compound & space group & case & method & remark & result \\
\hline
monoclinic ZrYF$_7$ & P2$_1$, No. 4 & - & r2SCAN & - & static dielectric constant 7.8 \\
monoclinic Al$_4$SiO$_8$ & C2/m, No. 12 & - & r2SCAN & - & rms displacement at 298 K (O, a) 0.065 Å; rms displacement at 298 K (O, b) 0.059 Å; rms displacement at 298 K (O, c) 0.065 Å \\
Ba2SrSnS4 & Imma & holes & r2SCAN + spin-orbit coupling & - & Seebeck coefficient at 900 K (doping 1e+18 per cm³) 757 μV/K; Seebeck coefficient at 900 K (doping 1e+19 per cm³) 559 μV/K; Seebeck coefficient at 900 K (doping 1e+20 per cm³) 361 μV/K; Seebeck coefficient at 900 K (doping 1e+21 per cm³) 163 μV/K \\
sylvite (KCl) & - & - & r2SCAN+rVV10 & - & vibrational free energy (50 K) 22 meV/atom; vibrational free energy (100 K) 17 meV/atom; vibrational free energy (200 K) -8 meV/atom; vibrational free energy (298 K) -44 meV/atom; vibrational free energy (600 K) -199 meV/atom; vibrational free energy (1000 K) -464 meV/atom \\
orthorhombic ZnCd$_2$MgO$_4$ & Imma, No. 74 & - & r2SCAN + spin-orbit coupling & The undoped crystal's own electrons and holes change the coefficient by 10 μV/K or more up to 10¹⁸ per cm³ at 900 K, and the second set's often at heavier doping and lower temperature too. Those values hang on the gap, and on giving electrons and holes the same relaxation time. r2SCAN usually makes a gap too narrow. HSE06 gives these bands a gap of 1.92 eV & undoped Seebeck coefficient with scattering by density of states (600 K) -791 μV/K; undoped Seebeck coefficient with scattering by density of states (900 K) -512 μV/K \\
orthorhombic NpNa$_3$O$_4$ & Fmmm, No. 69 & - & r2SCAN & - & mean phonon frequency (Na) 207 cm-1; mean phonon frequency (Np) 147 cm-1; mean phonon frequency (O) 364 cm-1 \\
corundum-type In$_2$O$_3$ & - & hole carriers & HSE06 + spin-orbit coupling & - & highest power factor over relaxation time (300 K) 38 ×10¹⁰ W/(m K² s); highest power factor over relaxation time (600 K) 49 ×10¹⁰ W/(m K² s); highest power factor over relaxation time (900 K) 54 ×10¹⁰ W/(m K² s) \\
tetragonal Ca$_5$Si$_3$ & I4/mcm, No. 140 & - & r2SCAN + spin-orbit coupling & The undoped crystal's own electrons and holes change the coefficient by 10 μV/K or more up to 10²¹ per cm³ at 300 K, up to 10²¹ at 600 K and up to 10²¹ at 900 K, and the second set's often at heavier doping and lower temperature too. Those values, of which some even have their sign reversed, hang on the overlap, and on giving electrons and holes the same relaxation time. r2SCAN can close a real gap. HSE06 gives these bands no gap & undoped Seebeck coefficient (300 K) 6 μV/K; undoped Seebeck coefficient (600 K) -18 μV/K; undoped Seebeck coefficient (900 K) -33 μV/K \\